With hybrid DFT (HSE06), we obtain for ordered AlP$_{0.5}$As$_{0.5}$ (Ima2) (remark: doubtful: it includes the strain energy of another functional's geometry) a total energy with respect to the R3m-ordered phase of -0.764 meV/atom.